Calculated properties

1. alpha-quartz GeO2 (P3121), Co on Ge's site, in the growth that favours it most, with chemical potentials relative to the elements of -1.77 eV for Co and -3.08 eV for Ge: r²SCAN with HSE06 band edges (remark: not checked against measurements) defect formation energy of the +1 charge state for EF at the valence band edge 0.80 eV, defect formation energy of the 0 charge state for EF at the valence band edge 2.00 eV, defect formation energy of the -1 charge state for EF at the valence band edge 5.37 eV, defect formation energy of the -2 charge state for EF at the valence band edge 10.72 eV, formation energy with the Fermi level at midgap 2.00 eV
2. tetragonal ordered Ga0.5Al0.5Sb (P-4m2), F interstitial (F_{i}), ordered alloy, at the chemical-potential limit that minimizes the defect formation energy, μ_F = -5.06 eV referenced to the element: r²SCAN+rVV10 with HSE06 band edges (remark: a lower state may be missing; not checked against measurements) defect formation energy of the +1 charge state for EF at the valence band edge 2.14 eV, defect formation energy of the -1 charge state for EF at the valence band edge 2.29 eV, formation energy with the Fermi level at midgap 1.74 eV
3. AlAs, P interstitial (P_{i}), each chemical potential set to the energy per atom of the pure element: HSE06 (remark: a lower state may be missing; the guest may have taken a host atom's site; not checked against measurements) defect formation energy of the +3 charge state for EF at the valence band edge 2.18 eV
4. Al4Sb3As (P-43m), interstitial Pd, an ordered alloy, in the growth that favours it most, with chemical potentials relative to the elements of -1.36 eV for Pd: r²SCAN+rVV10 with HSE06 band edges (remark: a lower state may be missing; not converged with the cell's size; the defect may not keep this charge in a larger cell; not checked against measurements) defect formation energy of the +2 charge state for EF at the valence band edge 1.64 eV